According to r2SCAN meta-GGA, hexagonal ZrCo<sub>5</sub>Si<sub>3</sub> (space group P6<sub>3</sub>/m, hexagonal) has a bulk modulus under hydrostatic loading of 211 GPa.
According to r2SCAN+rVV10, trigonal Na<sub>2</sub>ZrBr<sub>6</sub> (space group P-31m, trigonal) has a Zr–Br nearest-neighbor distance of 2.64 angstrom and a Na–Br nearest-neighbor distance of 2.92 angstrom.
According to r2SCAN meta-GGA, NaLiHfF6 (space group P-31c) has a density of states effective mass for electrons of 3.9 m_0, a conduction-band effective DOS at 300 K of 1.9e+20 cm^-3, a CB1–CB2 separation of 0.01 eV, a hole effective mass m<sub>h</sub>* of 12 m_0, a valence-band density-of-states effective mass of 22 m_0 and a N<sub>v</sub> at 300 K of 2.7e+21 cm^-3.
According to r2SCAN meta-GGA, cubic Ag<sub>2</sub>HfIn (space group Fm-3m, cubic) has a bulk elastic modulus of 120 GPa.
At the r2SCAN shifted to the HSE06 gap level, Lu<sub>3</sub>Ga<sub>5</sub>O<sub>12</sub> garnet shows a long-wavelength refractive index of 1.91, an electronic part of the relative permittivity (ε<sub>el</sub>) of 3.65, a refractive index at 589 nm of 1.94, a V-number of 50, a direct absorption onset at α = 1 μm⁻¹ of 5.31 eV and a calculated absorption onset energy minus bandgap of 0.10 eV.
At the r2SCAN meta-GGA level, Sc3S4 (space group Cmmm) shows a Sc-3d N(E<sub>F</sub>) per eV per Sc atom of 0.51 and a S-3p N(E<sub>F</sub>) per eV per S atom of 0.039.
At the r2SCAN meta-GGA level, orthorhombic Hf<sub>3</sub>Pd<sub>4</sub>P<sub>3</sub> (space group Pnma, orthorhombic) shows a density of electronic states at ε<sub>F</sub> of 0.43 per eV per atom.
According to r2SCAN meta-GGA, tetragonal Co<sub>3</sub>Ni<sub>12</sub>Pt (space group P4/mmm, tetragonal) has a Co-3d N(E<sub>F</sub>) per eV per Co atom of 1.05, a Ni-3d N(E<sub>F</sub>) per eV per Ni atom of 1.02 and a Pt-5d N(E<sub>F</sub>) per eV per Pt atom of 0.53.
According to r2SCAN meta-GGA, Sc4O (space group Cmce) has a C<sub>11</sub> of 143 GPa, a C<sub>12</sub> of 46.9 GPa, a C<sub>13</sub> of 57.5 GPa, a C<sub>22</sub> of 149 GPa, a C<sub>23</sub> of 35.5 GPa and a C<sub>33</sub> of 149 GPa.
According to r2SCAN+rVV10, the 119Sn Mössbauer spectrum of HgPaSnI6 (space group P-31c) has a δ(Sn) relative to CaSnO<sub>3</sub> or SnO<sub>2</sub> of 3.97 mm/s, a ΔE<sub>Q</sub>(Sn) of 0.11 mm/s, a zz component of the Sn electric-field-gradient tensor in its principal axis system of -1.31 ×10²¹ V/m² and an asymmetry parameter of the electric field gradient at Sn of 0.00.
According to r2SCAN meta-GGA, Ag2(BF4)F2 (space group Pmc21) has a ΔE<sub>f</sub> of -2.08 eV per atom.
At the r2SCAN meta-GGA level, orthorhombic Li<sub>5</sub>NpN<sub>4</sub> (space group Immm, orthorhombic) shows an average Bader volume of Li of 3.3 Å3, an average Bader volume of Np of 14.3 Å3 and an average Bader volume of N of 19.0 Å3.